single Ru adatom on Cu(111) with Zr in a quarter of its top layer by r²SCAN+rVV10 (remark: the adatom is metastable, as it's lower once it enters or rearranges the surface; the added element's arrangement is assumed) → energy change when the adatom swaps with a surface atom -1.447 eV